Computed values

Ga$_3$As$_2$Sb (No. 44), (100)-oriented surface, slab thickness = 6.2 Å | PBEsol | surface energy: 0.66 J/m2
Ga2TeSe (P-3m1) | PBE+D3(BJ) | volume: 27.2 Å³/atom
GaAlAs$_2$ (No. 8) | PET-OMat-S (machine-learned potential) | energy of formation: -0.41 eV/atom
PbBrI (No. 160), freestanding sheet, 1-layer | rev-vdW-DF2 | mean distance to the nearest neighbour: 3.123 Å | height between the outermost atoms: 3.603 Å | lattice constant a: 4.477 Å
CaPbS$_2$ (No. 166), (11$\bar{2}$0)-oriented surface, slab thickness = 8.1 Å | LDA | electron affinity: 2.90 eV
AlB$_2$N$_3$ (No. 119), (100)-oriented surface, slab thickness = 5.4 Å | PBEsol | mean distance to the nearest neighbour: 1.502 Å | distance between the film's outermost nuclei: 6.741 Å | shortest distance between two atoms: 1.414 Å
β-tellurium trioxide, (11$\bar{2}$0)-oriented surface, slab thickness = 7.6 Å | PBE+D4 | ionization energy: 8.61 eV
Sn$_5$SiGe$_6$ (No. 156) | GFN1-xTB (tight binding) | shear modulus (Hill average): 13.65 GPa | Young's modulus (Hill average): 38.18 GPa | elastic constant C11: 78.34 GPa | elastic constant C12: 59.10 GPa | elastic constant C13: 48.75 GPa | elastic constant C33: 94.47 GPa